Computed values

When OsULiO6 (P312, #149) is calculated with r2SCAN meta-GGA, the maximum magnetic moment on an individual atom is 1.22 μ_B, the magnetisation μ0M is 0.00 T and the FM stabilisation energy against the most favourable competing order is -17 meV per magnetic atom.